Task: estimate the r2SCAN+rVV10 result for the reaction AsH3(g) → AsH2* + H* (dissociative adsorption) at two top atoms that face each other across a trough (bare Si and bare Si) on otherwise H-terminated Si(110) (slab model with a 1.25 nm² lateral cell) (remark: this method missed its lab check on barriers; no saddle was found; the barrier from the intact adsorbed state is unknown).
Answer: activation barrier from the start of the path 0.00 eV

Task: estimate the rev-vdW-DF2//r2SCAN+rVV10 result for the etch step (*N)SiF3 + HF(g) + HF(g) → *NH + HF(g) + SiF4(g) (HF breaking the last Si-N back bond, with a second HF as the proton's relay; once the site has reacted with 2 HF; the site also has a dative bond to *NH2) on amorphous Si3N4 with 4.3 NH2 and 4.3 NH per nm² (at the Si that starts bonded to F at 1.61, F at 1.61, F at 1.63, N at 1.73 and N at 2.15 Å, whose 1.73 Å bond breaks, 1.16 nm² cell) (remark: r2SCAN+rVV10 missed its lab check on barriers; a barrierless path may exist; a higher saddle may lie on the way; its edge-sharing tetrahedra may be unusually reactive; one patch of a glass that a learned potential made; one site of one small amorphous model; the relay never takes the proton; the saddle covers only part of the step; the surface is metastable, as it has a lower form).
Answer: energy barrier from the adsorbed reactants to the transition state 1.39 eV, TS energy relative to isolated reactants -0.02 eV and ΔE‡_rev (from an intermediate) 1.58 eV

Task: estimate the HSE06-D3(BJ)//r2SCAN+rVV10 result for the reaction OH* + N2H4 → NHNH2* + H2O (surface group's replacement) on hydroxylated monoclinic HfO2(-111), with 2.3 terminal OH and 2.3 bridging OH per nm² (simulation box cross-sectional area: 1.31 nm2) (remark: not checked against measurements; the barrier may be largely the molecule's release from another site).
Answer: E_a (from the adsorbed state) 0.94 eV, TS energy relative to isolated reactants -0.78 eV, reverse barrier from the adsorbed products 0.12 eV and overall energy barrier including desorption (largest rise from any state to a subsequent one) 1.53 eV

Q: What does rev-vdW-DF2//r2SCAN+rVV10 give for the reaction O-Sn(NMe2)3* + H2O2 → O-Sn(NMe2)2(OOH)* + HNMe2 (co-reactant's ligand exchange; following O-H* + Sn(NMe2)4 → O-Sn(NMe2)3* + HNMe2; the grafted Sn is bonded to one O of the surface) on α-cristobalite SiO2(101) at a hydroxyl coverage of 4.9 nm⁻² (one OH per silanol Si) (simulation box cross-sectional area: 1.63 nm2) (remark: r2SCAN+rVV10 missed its lab check on barriers)?
A: The E_a (from the adsorbed state) is 0.14 eV, the TS energy relative to isolated reactants is -0.77 eV, the reverse barrier from the adsorbed products is 0.36 eV and the overall energy barrier including desorption (largest rise from any state to a subsequent one) is 0.86 eV.

Q: What does r2SCAN+rVV10 give for the reaction I* + H* → HI(g) (recombinative desorption) at two bonded surface atoms (Ge-I and Ge-H) on otherwise H-terminated Ge(110) (slab model with a 1.36 nm² lateral cell) (remark: this method missed its lab check on barriers)?
A: The E_act is 2.01 eV, the reverse barrier from the adsorbed products is 0.01 eV and the overall energy barrier including desorption (largest rise from any state to a later one) is 2.40 eV.